According to r2SCAN, TaTe₄W (No. 187) (remark: doubtful) has a density of states within about 0.4 eV of the Fermi energy of 0.394 states/eV per atom.
At the PBE level, a neutral Si vacancy (site 4 of 7) in Ta2W2GeSi7 (Imm2) (24-atom cell) shows a density of states within about 0.4 eV of the Fermi energy of 0.376 states/eV per atom.
At the PBEsol level, a B(N) center (next to 2 Hf and 4 Zr) in ordered Hf₀.₅Zr₀.₅N (No. 123) (site fraction 1/16) shows a density of states within about 0.4 eV of the Fermi energy of 0.302 states/eV per atom.
At the MS2 level, a Sn(Ga) center in Ga₂Y (No. 191) (25% Sn doping) shows a density of states within about 0.4 eV of the Fermi energy of 0.344 states/eV per atom.
According to TPSS, Ag₂Pt₃ (No. 12) has a density of states within about 0.4 eV of the Fermi energy of 0.864 states/eV per atom.
According to r2SCAN, PSnSr (No. 129) (remark: doubtful: the average over energy may be far from the value at the Fermi level itself, and can even change the other way) has a density of states within about 0.4 eV of the Fermi energy of 0.244 states/eV per atom.
According to PBEsol, Si substituting for Al (next to 6 Al, 3 Cu and 3 Rh) in RhCu2Al2 (R3m) (12.5% Si) has a density of states within about 0.4 eV of the Fermi energy of 0.466 states/eV per atom.
At the LDA level, CoIr₃Si₄ (No. 6) shows a density of states within about 0.4 eV of the Fermi energy of 0.377 states/eV per atom and a mixing energy relative to IrSi and CoSi in the Pnma structure of 10.56 meV atom⁻¹.
According to r2SCAN+rVV10, Cl substituting for C (site 3 of 3) in Hf6C5 (C2/m) (20% Cl) has a density of states within about 0.4 eV of the Fermi energy of 0.296 states/eV per atom.
According to PBE, a Si(Ge) center in CaGe₂Pd₂ (No. 139) (at a (001) biaxial strain of -1.5% (ordered structure's axes), site fraction 1/10) has a density of states within about 0.4 eV of the Fermi energy of 0.531 states/eV per atom.
According to LDA, Co₆MoSi₆ (No. 191) has a density of states within about 0.4 eV of the Fermi energy of 0.672 states/eV per atom.
At the PBE level, ZrTaCN (P3m1) shows a density of states within about 0.4 eV of the Fermi energy of 0.227 states/eV per atom.
According to revPBE, a P(As) center in AsCu₂ (No. 129) (25% P doping) has a density of states within about 0.4 eV of the Fermi energy of 0.316 states/eV per atom.
At the PBE level, a V(C)× center in CGe₄Sn (No. 156) (simulation box of 24 atoms) shows a density of states within about 0.4 eV of the Fermi energy of 0.312 states/eV per atom.
At the LDA level, Rh₃Te₄ (No. 12) shows a density of states within about 0.4 eV of the Fermi energy of 0.577 states/eV per atom.
According to PBE, Ba2CuWO6 (I4/m) (remark: doubtful: the average over energy may be far from the value at the Fermi level itself, and can even change the other way) has a density of states within about 0.4 eV of the Fermi energy of 0.128 states/eV per atom and a spin polarisation near the Fermi level of -30.55 %.
At the PBE level, an Ag(Au) center in AuSi₃Sr (No. 107) (site fraction 1/5) shows a density of states within about 0.4 eV of the Fermi energy of 0.291 states/eV per atom.
At the PBEsol level, a V(Sr)× center in Cd₂PSbSr (No. 156) (simulation box of 30 atoms) shows a density of states within about 0.4 eV of the Fermi energy of 0.213 states/eV per atom.
At the BLYP level, a neutral Hg-on-Sn antisite in Mg6HgSn (P4/mmm) (32-atom cell) shows a density of states within about 0.4 eV of the Fermi energy of 0.388 states/eV per atom.
At the AM05 level, a P(Ge) center (site 1 of 5) in ordered Sn₀.₂₅Ge₀.₆₂₅Si₀.₁₂₅ (No. 156) (5% P doping) (remark: doubtful) shows a density of states within about 0.4 eV of the Fermi energy of 0.157 states/eV per atom.
At the PBE level, Ge₂Pd₂Sr (No. 139) shows a density of states within about 0.4 eV of the Fermi energy of 0.545 states/eV per atom.
According to r2SCAN, a V(Ta)× center (3-fold site) in ordered Ta₀.₅Nb₀.₅N (No. 8) (simulation box of 24 atoms) has a density of states within about 0.4 eV of the Fermi energy of 0.251 states/eV per atom.
At the PBE level, a V(W)× center in HfNbO₈W₂ (No. 10) (simulation box of 24 atoms) shows a density of states within about 0.4 eV of the Fermi energy of 0.317 states/eV per atom.
According to GFN1-xTB (tight binding), Fe substituting for Pt in Pt3TeSe5 (P31m) (1 in 9) has a density of states within about 0.4 eV of the Fermi energy of 0.374 states/eV per atom.
According to PBEsol, Ag substituting for Ni in Fe3NiB2 (Cmcm) (1 in 4) has a density of states within about 0.4 eV of the Fermi energy of 0.813 states/eV per atom, a spin polarisation near the Fermi level of -20.86 %, a cell spin magnetic moment of 21.8 μ_B and a largest local spin magnetic moment μ_spin of 1.942 μ_B.
According to PBEsol, a V(Ti)× center in Al₆TaTi (No. 65) (simulation box of 32 atoms) has a density of states within about 0.4 eV of the Fermi energy of 0.300 states/eV per atom.
At the r2SCAN level, a V(C)× center (site 1 of 3) in C₆Ta₅Zr (No. 164) (simulation box of 48 atoms) shows a density of states within about 0.4 eV of the Fermi energy of 0.281 states/eV per atom.
According to PBE, In₃W (No. 225) has a density of states within about 0.4 eV of the Fermi energy of 1.117 states/eV per atom, an ω_max(Γ) of the simulation cell of 120.2 cm^-1, a free-carrier plasma energy averaged over all directions of 5.063 eV and a ρ × λ (directional average) of 10.94 10⁻¹⁶ Ω m².
According to r2SCAN, a V(Os)× center in OsPt₄ (No. 166) (simulation box of 35 atoms) has a density of states within about 0.4 eV of the Fermi energy of 1.082 states/eV per atom.
According to PBEsol, Bi substituting for Se in PdSe2 (Pa-3) (1 in 16) has a density of states within about 0.4 eV of the Fermi energy of 0.548 states/eV per atom.
According to PBEsol, AlMo₆Pt (No. 200) has a density of states within about 0.4 eV of the Fermi energy of 0.656 states/eV per atom.
According to rev-vdW-DF2, Co₄Cu₅Si₃ (No. 215) has a density of states within about 0.4 eV of the Fermi energy of 0.787 states/eV per atom.